Simulation summary

harmonic transition-state theory on rev-vdW-DF2 gives AlH2I_ads → AlH2_ads + I_ads on aluminum-terminated Al3Ta(110) (remark: this method missed its lab check on barriers) a log10 of the forward rate coefficient in s⁻¹ at 200 °C of 7.9, a log10 of the forward rate coefficient in s⁻¹ at 300 °C of 8.8, a log10 of the forward rate coefficient in s⁻¹ at 400 °C of 9.5, a log10(k_rev/s⁻¹) at 300 °C, per site at unit coverages of 11.6 and a log10 of the reactive sticking probability at 300 °C of 0.0.
harmonic transition-state theory on RPBE//rev-vdW-DF2 predicts that C2H5(ads) → CH3CH(ads) + H(ads) on the Mo(321) surface has a log10 of the forward rate coefficient in s⁻¹ at 200 °C of 2.8, a log10 of the forward rate coefficient in s⁻¹ at 300 °C of 4.5, a log10 of the forward rate coefficient in s⁻¹ at 400 °C of 5.7 and a log10(k_rev/s⁻¹) at 300 °C, per site at unit coverages of 4.5.
harmonic transition-state theory on optB88-vdW//rev-vdW-DF2 predicts that the reaction Mo(NH)(CO)2* → Mo(NH)(CO)* + CO* on Mo/N-terminated β-Mo2N(001) (remark: the same calculation in rev-vdW-DF2 missed its lab check on barriers) has a log10 of the forward rate coefficient in s⁻¹ at 200 °C of 7.1, a log10 of the forward rate coefficient in s⁻¹ at 300 °C of 8.0, a log10 of the forward rate coefficient in s⁻¹ at 400 °C of 8.7 and a log10(k_rev/s⁻¹) at 300 °C, per site at unit coverages of 8.1.
harmonic transition-state theory on RPBE//rev-vdW-DF2 gives the reaction AlHI2* → AlHI* + I* on Al/Sc-terminated Al3Sc(111) a log10 of the forward rate coefficient in s⁻¹ at 200 °C of 11.3, a log10 of the forward rate coefficient in s⁻¹ at 300 °C of 11.5, a log10 of the forward rate coefficient in s⁻¹ at 400 °C of 11.6, a log10(k_rev/s⁻¹) at 300 °C, per site at unit coverages of 9.1 and a log10 of the reactive sticking probability at 300 °C of 0.0.
harmonic transition-state theory on rev-vdW-DF2 predicts that the reaction Ru(cyclo[C(CHCH3)CHCHCHCH])* → Ru* + cyclo[C(CHCH3)CHCHCHCH]* on Ru/Si-terminated CsCl-type RuSi(110) (remark: this method missed its lab check on barriers) has a log10 of the forward rate coefficient in s⁻¹ at 200 °C of -7.8, a log10 of the forward rate coefficient in s⁻¹ at 300 °C of -4.1, a log10 of the forward rate coefficient in s⁻¹ at 400 °C of -1.5 and a log10(k_rev/s⁻¹) at 300 °C, per site at unit coverages of 7.3.
harmonic transition-state theory on r2SCAN+rVV10//rev-vdW-DF2 predicts that the elementary step Al(C2H5)3Br* + TiBr3* → Al(C2H5)2Br* + Ti(C2H5)Br3* on the Al-terminated (110) surface of γ-TiAl (remark: the same calculation in rev-vdW-DF2 missed its lab check on barriers; the energy of spin polarization is rev-vdW-DF2's; the slab's lower magnetic state isn't used) has a log10 of the forward reaction rate per site in s⁻¹ at unit coverages and 200 °C of 8.4, a log10 of the forward reaction rate per site in s⁻¹ at unit coverages and 300 °C of 8.9 and a log10 of the forward reaction rate per site in s⁻¹ at unit coverages and 400 °C of 9.3.
harmonic transition-state theory on optB88-vdW//rev-vdW-DF2 gives the reaction RhO(cod)* → Rh(cod)* + O* on Rh(111) (cod: 1,5-cyclooctadiene) (remark: the same calculation in rev-vdW-DF2 missed its lab check on barriers) a log10 of the forward rate coefficient in s⁻¹ at 200 °C of 11.6, a log10 of the forward rate coefficient in s⁻¹ at 300 °C of 11.8, a log10 of the forward rate coefficient in s⁻¹ at 400 °C of 11.9 and a log10(k_rev/s⁻¹) at 300 °C, per site at unit coverages of 10.4.
harmonic transition-state theory on RPBE//rev-vdW-DF2 gives the surface reaction CH3OH_ads → CH3_ads + OH_ads on Al3Ti(110), Al termination a log10 of the forward rate coefficient in s⁻¹ at 200 °C of 2.3, a log10 of the forward rate coefficient in s⁻¹ at 300 °C of 4.3, a log10 of the forward rate coefficient in s⁻¹ at 400 °C of 5.7, a log10(k_rev/s⁻¹) at 300 °C, per site at unit coverages of -7.6 and a log10 of the reactive sticking probability at 300 °C of -10.0.
harmonic transition-state theory on RPBE//rev-vdW-DF2 predicts that the surface reaction SiCl2N(CH3)2_ads → N(CH3)2_ads + SiCl2_ads on NbSi2(10-12), Si termination has a log10 of the forward rate coefficient in s⁻¹ at 200 °C of 8.7, a log10 of the forward rate coefficient in s⁻¹ at 300 °C of 9.6, a log10 of the forward rate coefficient in s⁻¹ at 400 °C of 10.2 and a log10(k_rev/s⁻¹) at 300 °C, per site at unit coverages of 9.9.
harmonic transition-state theory on optB88-vdW//rev-vdW-DF2 predicts that the reaction Ir(EtCp)* → Ir(cyclo[C(CHCH3)CHCHCHCH])* + H* on Si-terminated IrSi(011) (axes b < a < c) (remark: the same calculation in rev-vdW-DF2 missed its lab check on barriers; the barrier may be too low, as DFT didn't follow the whole path) has a log10 of the forward rate coefficient in s⁻¹ at 200 °C of 5.7, a log10 of the forward rate coefficient in s⁻¹ at 300 °C of 6.9, a log10 of the forward rate coefficient in s⁻¹ at 400 °C of 7.8 and a log10(k_rev/s⁻¹) at 300 °C, per site at unit coverages of 4.6.
harmonic transition-state theory on RPBE//rev-vdW-DF2 predicts that the reaction Ta(NH2)Cl3* → TaCl3* + NH2* on N-terminated ε-TaN(10-11) has a log10 of the forward rate coefficient in s⁻¹ at 200 °C of 9.4, a log10 of the forward rate coefficient in s⁻¹ at 300 °C of 10.1, a log10 of the forward rate coefficient in s⁻¹ at 400 °C of 10.6 and a log10(k_rev/s⁻¹) at 300 °C, per site at unit coverages of 5.1.
harmonic transition-state theory on r2SCAN+rVV10//rev-vdW-DF2 gives the reaction AlCl* → Al* + Cl* on Al/Ni-terminated NiAl(110) (remark: the same calculation in rev-vdW-DF2 missed its lab check on barriers; the saddle has no imaginary mode on a rigid slab) a log10 of the forward rate coefficient in s⁻¹ at 200 °C of -1.3, a log10 of the forward rate coefficient in s⁻¹ at 300 °C of 1.1, a log10 of the forward rate coefficient in s⁻¹ at 400 °C of 2.7, a log10(k_rev/s⁻¹) at 300 °C, per site at unit coverages of 11.6 and a log10 of the reactive sticking probability at 300 °C of 0.0.
harmonic transition-state theory on rev-vdW-DF2 predicts that the reaction Ru(acac)* + H* → Ru* + Hacac* on Ru(10-15) (Hacac: acetylacetone (enol), acac: acetylacetonate) (remark: this method missed its lab check on barriers; the saddle is only one stage's, and another may be higher; DFT didn't follow the whole path) has a log10 of the forward reaction rate per site in s⁻¹ at unit coverages and 200 °C of -4.4, a log10 of the forward reaction rate per site in s⁻¹ at unit coverages and 300 °C of -1.3, a log10 of the forward reaction rate per site in s⁻¹ at unit coverages and 400 °C of 0.9 and a log10(k_rev/s⁻¹) at 300 °C, per site at unit coverages of 4.6.
harmonic transition-state theory on r2SCAN+rVV10//rev-vdW-DF2 gives the dissociation of BHOCH(CH2N(CH3)2)(CH3)* into dmap* and BH* on the Ni(111) surface (dmap: 1-dimethylamino-2-propoxide) (remark: the same calculation in rev-vdW-DF2 missed its lab check on barriers) a log10 of the forward rate coefficient in s⁻¹ at 200 °C of 0.5, a log10 of the forward rate coefficient in s⁻¹ at 300 °C of 2.6, a log10 of the forward rate coefficient in s⁻¹ at 400 °C of 4.2 and a log10(k_rev/s⁻¹) at 300 °C, per site at unit coverages of 5.6.
harmonic transition-state theory on r2SCAN+rVV10//rev-vdW-DF2 gives the reaction WO2I* → WO2* + I* on Si-terminated tetragonal WSi2(112) (remark: the same calculation in rev-vdW-DF2 missed its lab check on barriers) a log10 of the forward rate coefficient in s⁻¹ at 200 °C of 10.3, a log10 of the forward rate coefficient in s⁻¹ at 300 °C of 10.7 and a log10 of the forward rate coefficient in s⁻¹ at 400 °C of 10.9.
harmonic transition-state theory on RPBE//rev-vdW-DF2 gives the reaction CH3CHCHC* → CH3CCHC* + H* on Ni/Si-terminated NiSi(010) (axes b < a < c) a log10 of the forward rate coefficient in s⁻¹ at 200 °C of -0.6, a log10 of the forward rate coefficient in s⁻¹ at 300 °C of 1.8, a log10 of the forward rate coefficient in s⁻¹ at 400 °C of 3.5 and a log10(k_rev/s⁻¹) at 300 °C, per site at unit coverages of 2.6.
harmonic transition-state theory on rev-vdW-DF2 gives the Co(CO)4* fragmentation step giving Co(CO)3* + CO* on a CoAl(110) slab with an Al/Co mixed termination (remark: this method missed its lab check on barriers; it probably has a faster way to split; no saddle, as the path falls straight to the products) a log10 of the forward rate coefficient in s⁻¹ at 200 °C of 11.3, a log10 of the forward rate coefficient in s⁻¹ at 300 °C of 11.5, a log10 of the forward rate coefficient in s⁻¹ at 400 °C of 11.6, a log10(k_rev/s⁻¹) at 300 °C, per site at unit coverages of 3.7 and a log10 of the reactive sticking probability at 300 °C of 0.0.
harmonic transition-state theory on optB88-vdW//rev-vdW-DF2 gives C2H2* → 2 CH* on Co/Si-terminated CoSi(100) (remark: the same calculation in rev-vdW-DF2 missed its lab check on barriers) a log10 of the forward rate coefficient in s⁻¹ at 200 °C of -0.7, a log10 of the forward rate coefficient in s⁻¹ at 300 °C of 1.8, a log10 of the forward rate coefficient in s⁻¹ at 400 °C of 3.5, a log10(k_rev/s⁻¹) at 300 °C, per site at unit coverages of 1.7 and a log10 of the reactive sticking probability at 300 °C of 0.0.
harmonic transition-state theory on r2SCAN+rVV10//rev-vdW-DF2 predicts that the reaction WH2Cp2* + H* → WH2(Cp)* + CpH* on W(110) (remark: the same calculation in rev-vdW-DF2 missed its lab check on barriers; the barrier may be far too high, as the path may not begin at the reactant's lowest pose; only an estimate, as no saddle converged) has a log10 of the forward reaction rate per site in s⁻¹ at unit coverages and 200 °C of -5.1, a log10 of the forward reaction rate per site in s⁻¹ at unit coverages and 300 °C of -2.0, a log10 of the forward reaction rate per site in s⁻¹ at unit coverages and 400 °C of 0.2 and a log10(k_rev/s⁻¹) at 300 °C, per site at unit coverages of 0.8.
harmonic transition-state theory on RPBE//rev-vdW-DF2 gives the Ti(CH2)(CH3)* fragmentation step giving Ti(CH3)* + CH2* on a TiN(100) slab with an N/Ti mixed termination a log10 of the forward rate coefficient in s⁻¹ at 200 °C of -10.9, a log10 of the forward rate coefficient in s⁻¹ at 300 °C of -6.7, a log10 of the forward rate coefficient in s⁻¹ at 400 °C of -3.8 and a log10(k_rev/s⁻¹) at 300 °C, per site at unit coverages of 11.4.
harmonic transition-state theory on RPBE//rev-vdW-DF2 predicts that MoO2Cl2_ads → MoOCl2_ads + O_ads on silicon-terminated Mo3Si(110) (remark: it probably has a faster way to split) has a log10 of the forward rate coefficient in s⁻¹ at 200 °C of 7.7, a log10 of the forward rate coefficient in s⁻¹ at 300 °C of 8.7, a log10 of the forward rate coefficient in s⁻¹ at 400 °C of 9.5, a log10(k_rev/s⁻¹) at 300 °C, per site at unit coverages of 6.5 and a log10 of the reactive sticking probability at 300 °C of -1.8.
harmonic transition-state theory on RPBE//rev-vdW-DF2 gives the reaction TiCpCl3* + SiCl3* → TiCpCl2* + SiCl4* on Si-terminated C54-TiSi2(111) (remark: DFT didn't follow the whole path; further bonds break past the saddle) a log10 of the forward reaction rate per site in s⁻¹ at unit coverages and 200 °C of -3.1, a log10 of the forward reaction rate per site in s⁻¹ at unit coverages and 300 °C of -0.6, a log10 of the forward reaction rate per site in s⁻¹ at unit coverages and 400 °C of 1.2 and a log10(k_rev/s⁻¹) at 300 °C, per site at unit coverages of 3.7.
harmonic transition-state theory on r2SCAN+rVV10//rev-vdW-DF2 predicts that H transfer from HCOOH* to Me-amd* to form HMe-amd* and HCOO* on Cu(111) (HMe-amd: N,N'-dimethylacetamidine, Me-amd: N,N'-dimethylacetamidinate) (remark: the same calculation in rev-vdW-DF2 missed its lab check on barriers) has a log10 of the forward reaction rate per site in s⁻¹ at unit coverages and 200 °C of 12.4, a log10 of the forward reaction rate per site in s⁻¹ at unit coverages and 300 °C of 12.2, a log10 of the forward reaction rate per site in s⁻¹ at unit coverages and 400 °C of 12.1 and a log10(k_rev/s⁻¹) at 300 °C, per site at unit coverages of 9.1.
harmonic transition-state theory on rev-vdW-DF2 gives the reaction H2O* + O* → 2 OH* on Mo/Si-terminated tetragonal MoSi2(110) (remark: this method missed its lab check on barriers; a lower minimum lies just before the saddle) a log10 of the forward reaction rate per site in s⁻¹ at unit coverages and 200 °C of 9.8, a log10 of the forward reaction rate per site in s⁻¹ at unit coverages and 300 °C of 10.1 and a log10 of the forward reaction rate per site in s⁻¹ at unit coverages and 400 °C of 10.3.
harmonic transition-state theory on RPBE//rev-vdW-DF2 gives the reaction CH3CCH* → CH3CC* + H* on Si-terminated TaSi2(10-12) (remark: the surface itself rearranges) a log10 of the forward rate coefficient in s⁻¹ at 200 °C of 2.8, a log10 of the forward rate coefficient in s⁻¹ at 300 °C of 4.7, a log10 of the forward rate coefficient in s⁻¹ at 400 °C of 6.0, a log10(k_rev/s⁻¹) at 300 °C, per site at unit coverages of 4.7 and a log10 of the reactive sticking probability at 300 °C of -0.1.
harmonic transition-state theory on rev-vdW-DF2 predicts that the CHNCH* fragmentation step giving HCN* + CH* on an IrAl(110) slab with an Al/Ir mixed termination (remark: this method missed its lab check on barriers) has a log10 of the forward rate coefficient in s⁻¹ at 200 °C of -1.6, a log10 of the forward rate coefficient in s⁻¹ at 300 °C of 1.0, a log10 of the forward rate coefficient in s⁻¹ at 400 °C of 2.8 and a log10(k_rev/s⁻¹) at 300 °C, per site at unit coverages of 3.7.
harmonic transition-state theory on rev-vdW-DF2 gives the reaction AlH2(Me-amd)* → AlH(Me-amd)* + H* on Al-terminated θ-CuAl2(001) (Me-amd: N,N'-dimethylacetamidinate) (remark: this method missed its lab check on barriers) a log10 of the forward rate coefficient in s⁻¹ at 200 °C of 6.8, a log10 of the forward rate coefficient in s⁻¹ at 300 °C of 8.0, a log10 of the forward rate coefficient in s⁻¹ at 400 °C of 8.9, a log10(k_rev/s⁻¹) at 300 °C, per site at unit coverages of 10.4 and a log10 of the reactive sticking probability at 300 °C of 0.0.
harmonic transition-state theory on optB88-vdW//rev-vdW-DF2 predicts that the reaction Ir(Cp)* + H* → Ir* + CpH* on Ir(211) (remark: the same calculation in rev-vdW-DF2 missed its lab check on barriers; the saddle is mainly another motion than the bond's breaking) has a log10 of the forward reaction rate per site in s⁻¹ at unit coverages and 200 °C of -4.4, a log10 of the forward reaction rate per site in s⁻¹ at unit coverages and 300 °C of -1.5, a log10 of the forward reaction rate per site in s⁻¹ at unit coverages and 400 °C of 0.6 and a log10(k_rev/s⁻¹) at 300 °C, per site at unit coverages of 1.7.